Calculated properties

- GaRbPH in P3m1, (11-20) facet, 5.9 Å thick layer: DFT (LDA) (remark: doubtful: it includes the strain energy of another functional's geometry) surface energy 0.61 J/m2
- Ni2Ti2HfSi3 in Pm, neutral nickel-on-titanium antisite defect (Ni_Ti) (9-fold site), 32-atom host supercell, chemical potentials taken from the elemental phases: r²SCAN+rVV10 formation energy 0.92 eV
- Tl2PdF5 in P4/mmm: DFT (PBEsol) density of states within about 0.4 eV of the Fermi level 0.111 states/eV per atom
- CuCo3TaTi in R3m, zirconium on the titanium site (Zr_Ti), 1/4 substitution: BEEF-vdW (remark: doubtful: it includes the strain energy of another functional's geometry) substitution energy -0.06 eV
- Ti5Ru in P4/mmm, (110) surface, 8.5 Å film: MS1 density of states within about 0.2 eV of the Fermi level 1.135 states/eV per atom
- AuScY2 in Imm2: LDA (VWN) density of states within about 0.2 eV of the Fermi level 1.076 states/eV per atom, mean Fermi velocity 2.529 10⁵ m/s
- ordered Cd0.25Hg0.5Zn0.25Te in P-42m, antimony on the zinc site (Sb_Zn), 1/4 substitution: DFT (r2SCAN) (remark: doubtful) net spin moment of the cell 0.250 μB, largest spin moment on one atom 0.075 μB
- ordered CdAs1.25P0.75 in P1: SevenNet-l3i5 (machine-learned potential) transverse speed of sound in a polycrystal 1.687 km/s, elastic Debye temperature 188.1 K
- SnGe2C in P-6m2, neutral interstitial carbon (C_i), 32-atom host supercell, chemical potentials taken from the elemental phases: r²SCAN+D3(BJ) (remark: doubtful: it includes the strain energy of another functional's geometry) formation energy 3.33 eV
- Pd6Sc3InLuY in Imm2: hybrid DFT (HSE06) volume 18.9 Å³/atom
- InZn2Pt9 in P4/mmm, neutral missing platinum atom (v_Pt) (site 2 of 4), supercell size: 24 atoms: HISS density of states within about 0.4 eV of the Fermi level 0.542 states/eV per atom
- Cd2OS in Cm: hybrid DFT (HSE06) calculated widest gap near the Fermi level 1.141 eV, calculated gap between filled and empty levels 1.141 eV